Calculated properties

formula	space group	system	functional	remark	result	experimental value
galena (lead sulfide)	Fm-3m, No. 225	Y at the Pb position, on 1 of 16 sublattice sites	DFT-HSE06	-	computed widest gap near the Fermi level 0.852 eV; computed gap between filled and empty levels 0.000 eV	undoped PbS (Fm-3m): band gap = 0.41 eV (direct)
ZnFr4P2	R-3m, No. 166	-	DD-RSH-CAM	-	computed widest gap near the Fermi level 1.430 eV; computed gap between filled and empty levels 1.430 eV	-
pyrite-type SnO2	Pa-3	Ir substituting for Sn, 1 in 8	DD-r²SCANH	doubtful: the run may have ended in a false, metastable or unconverged electronic or spin state	computed widest gap near the Fermi level 0.807 eV; computed gap between filled and empty levels 0.000 eV; largest spin moment on one atom 0.661 μB	undoped SnO2 (rutile, P42/mnm): band gap = 3.5 eV
Ag2BaGeSeTe3	P1, No. 1	neutral missing Ag atom (site 1 of 2), supercell size: 32 atoms	DFT-HSE06	-	computed widest gap near the Fermi level 0.394 eV; computed gap between filled and empty levels 0.000 eV	-
Y3Sc2GaN6	Cm	neutral Ga-on-Sc antisite (site 1 of 2), 36-atom cell	vdW-DF2	-	computed widest gap near the Fermi level 1.064 eV; computed gap between filled and empty levels 1.064 eV	-
Ca4LiB3N6	Im-3m, No. 229	Ge at the B position, on 1 of 6 sublattice sites	DFT-HSE06	-	computed widest gap near the Fermi level 1.460 eV; computed gap between filled and empty levels 1.460 eV; net spin moment of the cell 1 μB; largest spin moment on one atom 0.205 μB	-
Pb4SSeTe2	R-3m, No. 166	-	DFT-HSE06	-	computed widest gap near the Fermi level 0.988 eV; computed gap between filled and empty levels 0.988 eV	-
InCuSrS3	Cmcm, No. 63	neutral In-on-Sr antisite, supercell size: 36 atoms	DFT-PBEsol	-	computed widest gap near the Fermi level 0.465 eV; computed gap between filled and empty levels 0.000 eV	-
Al2Ga2InP5	I-4m2, No. 119	neutral missing P atom (next to 2 Al and 2 Ga), supercell size: 30 atoms	DFT-HSE06	-	computed widest gap near the Fermi level 1.034 eV; computed gap between filled and empty levels 0.000 eV	-
ZnLa2O4	C2/m, No. 12	S at the O position (site 4 of 4), 6.25% S-doped	r²SCAN+D4	-	computed widest gap near the Fermi level 3.443 eV; computed gap between filled and empty levels 3.443 eV	-
Sn2PtSe6	P-31m	-	HISS	-	computed widest gap near the Fermi level 1.734 eV; computed gap between filled and empty levels 1.734 eV	-
LaCaNaF6	P3, No. 143	Y at the La position, on 1 of 6 sublattice sites	GAM	-	computed widest gap near the Fermi level 5.061 eV; computed gap between filled and empty levels 5.061 eV	-
wurtzite-stannite HgCu2SiS4	-	Te at the Cu position, on 1 of 8 sublattice sites	DFT-HSE06	-	computed widest gap near the Fermi level 1.859 eV; computed gap between filled and empty levels 0.000 eV	-
W2S3Te	-	Se at the S position (site 2 of 3) in a sheet, 16.7% Se-doped	HISS	doubtful: the k-mesh, or the interpolation on it, may be too coarse	computed widest gap near the Fermi level 2.173 eV; computed gap between filled and empty levels 2.173 eV	-
BiCd2AsO6	Cmc21, No. 36	neutral missing O atom (site 2 of 4), supercell size: 40 atoms	evGW0@r²SCAN	-	computed widest gap near the Fermi level 3.723 eV; computed gap between filled and empty levels 3.723 eV	-
GaIn3P3As	Amm2, No. 38	Ti at the Ga position, on 1 of 4 sublattice sites	DFT-HSE06	doubtful	computed widest gap near the Fermi level 1.490 eV	-